First-principles data

formula & space group & theory & remark & maximum zone-center phonon frequency (no LO-TO splitting) [cm-1] \\
\hline
orthorhombic VPd$_{5}$ & Cmmm, #65 & DFT-PBEsol & without LO-TO splitting & 230 \\